DFT results

Crystal	Case	Theory	Remark	Result
gaseous SeO2Cl2⁺	doublet, cation of: dichlorodioxoselenium	ωB97X-D3(BJ)	-	Se Hirshfeld charge 0.73 e; minimum Hirshfeld charge on a single O atom -0.17 e; maximum Hirshfeld partial charge among the O atoms 0.03 e; q_Hirshfeld per Cl atom 0.21 e; Se Hirshfeld spin population 0.02; minimum stockholder (Hirshfeld) spin population at an individual O atom 0.09
gaseous SeH(NH2)	name: amidohydridoselenium	ωB97X-D3(BJ)	-	Se Hirshfeld charge 0.02 e; q_Hirshfeld(terminal H on central Se) 0.02 e; Hirshfeld charge of the amido ligand -0.04 e
gaseous Se(NH2)⁺	singlet, cation of: amidoselenium	ωB97X-D3(BJ)	-	Se Hirshfeld charge 0.62 e; Hirshfeld charge of the amido ligand 0.38 e
gaseous SeH(OtBu)⁺	doublet, cation of: (tert-butoxo)hydridoselenium	ωB97X-D3(BJ)	the ion is at best metastable	Se Hirshfeld charge 0.56 e; q_Hirshfeld(terminal H on central Se) 0.12 e; q_Hirshfeld(OtBu) 0.32 e; Se Hirshfeld spin population 0.64; Hirshfeld spin population ρ_spin of the single-atom H substituent on the central Se 0.01; Hirshfeld spin on the OC(CH3)3 fragment 0.35
gaseous Se(tBu)Cl⁺	doublet, cation of: (tert-butyl)chloroselenium	ωB97X-D3(BJ)	-	Se Hirshfeld charge 0.53 e; net charge on the tert-butyl ligand from Hirshfeld population analysis 0.33 e; Cl Hirshfeld charge 0.14 e; Se Hirshfeld spin population 0.75; Hirshfeld spin population on the tert-butyl ligand 0.07; Cl Hirshfeld spin population 0.18
gaseous Se(SiH3)Cl⁺	doublet, cation of: chloro(silyl)selenium	ωB97X-D3(BJ)	-	Se Hirshfeld charge 0.46 e; silyl Hirshfeld charge 0.38 e; Cl Hirshfeld charge 0.17 e; Se Hirshfeld spin population 0.75; Hirshfeld-partitioned spin population of the silyl substituent 0.05; Cl Hirshfeld spin population 0.20
gaseous SeCl(NH2)⁺	doublet, cation of: amidochloroselenium	ωB97X-D3(BJ)	-	Se Hirshfeld charge 0.60 e; Cl Hirshfeld charge 0.13 e; Hirshfeld charge of the amido ligand 0.28 e; Se Hirshfeld spin population 0.57; Cl Hirshfeld spin population 0.09; Hirshfeld spin population ρ_s(amido) 0.34
gaseous Se(NMe2)⁻	singlet, anion of: (dimethylamido)selenium	ωB97X-D3(BJ)	-	Se Hirshfeld charge -0.59 e; Hirshfeld group charge q(NMe₂) -0.41 e
gaseous SeI2	name: selenium diiodide	ωB97X-D3(BJ)	-	Se Hirshfeld charge 0.02 e; q_Hirshfeld per I atom -0.01 e
gaseous Se(NH2)(OiPr)⁻	doublet, anion of: amido(isopropoxo)selenium	ωB97X-D3(BJ)	-	Se Hirshfeld charge -0.19 e; Hirshfeld charge of the amido ligand -0.25 e; OiPr Hirshfeld charge -0.56 e; Se Hirshfeld spin population 0.59; Hirshfeld spin population ρ_s(amido) 0.20; Hirshfeld spin population of the OiPr group 0.20
gaseous SeO(OH)2⁻	doublet, in loosely held pieces, anion of: dihydroxooxoselenium	ωB97X-D3(BJ)	-	Se Hirshfeld charge 0.13 e; Se Hirshfeld spin population 0.55
gaseous Se(SMe)2	name: bis(methanethiolato)selenium	ωB97X-D3(BJ)	-	Se Hirshfeld charge 0.04 e; Hirshfeld charge on each methanethiolato ligand -0.02 e